Calculated properties

* Mn₂FeTaO₆ in R3, #146: PBE+U magnetic moment 0.50 μ_B/atom
* VSnS₄ in P-3m1, #164: LDA magnetic moment 0.17 μ_B/atom
* B20 MnSi in P2₁3, #198, +3% [110] uniaxial strain, lateral dimensions fixed: PBEsol magnetic moment 0.49 μ_B/atom; vs measured: unstrained MnSi (P213): saturation moment per atom 0.2 μB (magnetization measurement)
* CoRuTa₄ in P4/mmm, #123: AM05 magnetic moment 0.04 μ_B/atom
* CoSnO₃ in R-3, #148: PBEsol magnetic moment 0.00 μ_B/atom
* CsCrP₂Se₇ in C2, #5, P = 2 GPa: r2SCAN magnetic moment 0.27 μ_B/atom
* SbCrO₃ in P4mm, #99: rev-vdW-DF2 magnetic moment 0.00 μ_B/atom
* BaSrFeBiO₆ in F-43m, #216: TPSS (remark: not the ground state) magnetic moment 0.29 μ_B/atom